Computed values

| Formula | System | Functional | Remark | O K-edge absorption intensity at the top of peak 1 of 2 (as a cross section) [Mb] | O K-edge absorption cross section at the 2nd of 2 peaks [Mb] |
|---|---|---|---|---|---|
| amorphous InGaZnO4 of low density (5.53 g/cm³) | O atom (of a hydroxyl; neighbours Ga at 1.92 Å (which has 4 O), Zn at 1.96 Å (4 O), Zn at 2.39 Å (5 O); H at 0.974 Å; 0.97 Å from the defect) at interstitial H (charge +1; as a hydroxyl; nearest metals Zn at 2.3 Å, Ga at 2.4 Å, Zn at 2.8 Å, Zn at 2.9 Å and Zn at 3.1 Å), 1 eV broadening, energy scale calibrated to ZnO's measured peak | r²SCAN with half a core hole | not checked against measurements; a learned potential made the glass | 1.19 | 1.33 |
| amorphous In-Ga-Zn-O (In:Ga:Zn = 1:3:2) | O atom (neighbours Ga at 1.89 Å (which has 4 O), Zn at 1.97 Å (4 O), Ga at 2.01 Å (5 O), In at 2.23 Å (5 O); 3.13 Å from the defect) at an O vacancy (charge +2; the missing O was bonded to 2 In and 1 Zn; nearest metals In at 2.2 Å, In at 2.5 Å, Zn at 2.7 Å, Ga at 3.4 Å and Ga at 3.5 Å), broadening of 1 eV, energy axis shifted so the ZnO peak matches experiment | r²SCAN with half a core hole | not checked against measurements; a learned potential made the glass; includes a lasting rearrangement of the glass | 1.24 | 0.89 |